Calculated properties

compound, symmetry, case, method, result
MnFe3, "Pmm2, #25", -, PET-OMat-S (machine-learned potential), isotropic shear modulus μ (Hill approximation) 137.4 GPa; VRH-averaged elastic modulus E 343.1 GPa; Poisson's ratio (Hill) 0.248; longitudinal sound velocity v_l (polycrystalline) 6.734 km/s; S-wave velocity of the polycrystalline material 3.896 km/s; elastic Debye temperature θ_D 593.6 K
Y3Si2Br, "P-3m1, #164", -, PET-OMAD-S (machine-learned potential), isotropic shear modulus μ (Hill approximation) 32.20 GPa; VRH-averaged elastic modulus E 77.60 GPa; c11 88.44 GPa; c12 22.27 GPa; c13 24.53 GPa; c33 75.42 GPa
monoclinic InSe, C2/m, -, PBE+D3(BJ), isotropic shear modulus μ (Hill approximation) 18.69 GPa; VRH-averaged elastic modulus E 47.23 GPa; E − E(P-6m2) -2.34 meV atom⁻¹
hafnium germanate, "P2/c, #13", -, SevenNet-l3i5+D3(BJ) (machine-learned potential), isotropic shear modulus μ (Hill approximation) 52.39 GPa; VRH-averaged elastic modulus E 143.0 GPa; Poisson's ratio (Hill) 0.365; longitudinal sound velocity v_l (polycrystalline) 5.875 km/s; S-wave velocity of the polycrystalline material 2.712 km/s; elastic Debye temperature θ_D 394.6 K
YScAl2O6, "P2_1/c, #14", -, SevenNet-l3i5 (machine-learned potential), isotropic shear modulus μ (Hill approximation) 62.20 GPa; VRH-averaged elastic modulus E 161.6 GPa; Poisson's ratio (Hill) 0.299; longitudinal sound velocity v_l (polycrystalline) 7.356 km/s; S-wave velocity of the polycrystalline material 3.938 km/s; elastic Debye temperature θ_D 576.0 K
Ba3Y2O6, I4/mmm, -, MACE-MPA-0 (machine-learned potential), isotropic shear modulus μ (Hill approximation) 25.29 GPa; VRH-averaged elastic modulus E 68.77 GPa; c11 107.5 GPa; c12 93.96 GPa; c13 51.29 GPa; c33 128.2 GPa
ordered SnS0.2Te0.8, "I4/mmm, #139", -, PET-OMat-S (machine-learned potential), isotropic shear modulus μ (Hill approximation) 21.44 GPa; VRH-averaged elastic modulus E 53.74 GPa; c11 62.51 GPa; c12 43.23 GPa; c13 4.05 GPa; c33 98.99 GPa
ordered In0.75Ga0.25Sb, "P-43m, #215", -, PET-OMat-S (machine-learned potential), isotropic shear modulus μ (Hill approximation) 18.69 GPa; VRH-averaged elastic modulus E 47.95 GPa; c11 52.49 GPa; c12 28.97 GPa; c44 25.49 GPa; Poisson's ratio (Hill) 0.283
In2AlN3, "Immm, #71", on the lattice of Sc2AlN3, SevenNet-l3i5+D3(BJ) (machine-learned potential), isotropic shear modulus μ (Hill approximation) 127.3 GPa; VRH-averaged elastic modulus E 337.2 GPa
Ga5AlAs6, Cm, -, PET-OMat-S (machine-learned potential), isotropic shear modulus μ (Hill approximation) 38.44 GPa; VRH-averaged elastic modulus E 94.98 GPa; Poisson's ratio (Hill) 0.236; calculated Vickers hardness (empirical relation) 5.804 GPa; longitudinal sound velocity v_l (polycrystalline) 4.810 km/s; S-wave velocity of the polycrystalline material 2.829 km/s
ZrMoN2, "P-3m1, #164", -, MACE-MPA-0 (machine-learned potential), isotropic shear modulus μ (Hill approximation) 110.1 GPa; VRH-averaged elastic modulus E 291.2 GPa; c11 376.3 GPa; c12 178.9 GPa; c13 224.6 GPa; c33 501.1 GPa
ordered RbCl0.6Br0.4, "Immm, #71", -, PET-OMat-S (machine-learned potential), isotropic shear modulus μ (Hill approximation) 7.09 GPa; VRH-averaged elastic modulus E 18.03 GPa
CaInAs, P3m1, -, SevenNet-0+D3(BJ) (machine-learned potential), isotropic shear modulus μ (Hill approximation) 18.19 GPa; VRH-averaged elastic modulus E 48.56 GPa; c11 74.38 GPa; c12 40.04 GPa; c13 36.21 GPa; c33 68.68 GPa
AgCu2N, "P4/mmm, #123", -, PET-OMat-S (machine-learned potential), isotropic shear modulus μ (Hill approximation) 31.35 GPa; VRH-averaged elastic modulus E 84.83 GPa; c11 235.2 GPa; c12 55.93 GPa; c13 32.27 GPa; c33 169.4 GPa
rock-salt BaSe, Fm-3m, -, MACE-MPA-0+D3(BJ) (machine-learned potential), isotropic shear modulus μ (Hill approximation) 24.70 GPa; VRH-averaged elastic modulus E 62.34 GPa; c11 96.31 GPa; c12 17.28 GPa; c44 17.87 GPa; Poisson's ratio (Hill) 0.262
HfZr2N3, "P-3m1, #164", -, PET-OMat-S (machine-learned potential), isotropic shear modulus μ (Hill approximation) 140.8 GPa; VRH-averaged elastic modulus E 351.8 GPa; energy relative to the ordered P-6m2 structure 0.994 meV atom⁻¹; Poisson's ratio (Hill) 0.249; longitudinal sound velocity v_l (polycrystalline) 6.739 km/s; S-wave velocity of the polycrystalline material 3.893 km/s